We ran WC on W2SiGe (Cmmm) and found that its density of electronic states g(E) within roughly 0.2 eV on either side of the Fermi level is 0.675 states/eV per atom and its ⟨v_F⟩ is 6.489 10⁵ m/s.
We ran LDA on D03 Cu3Al and found that its density of electronic states g(E) within roughly 0.2 eV on either side of the Fermi level is 0.266 states/eV per atom and its ⟨v_F⟩ is 11.83 10⁵ m/s.